{"formula": "SnAg2BaS2Se2(100) surface", "sg": "No. 5", "case": "12.3 Å thick film", "xc": "vdW-DF-C09", "ionisation energy [eV]": 5.00}
{"formula": "Al8Cu3Ru", "sg": "No. 221", "xc": "AM05", "electronic density of states near the Fermi level (within about 0.4 eV) [states/eV per atom]": 0.416}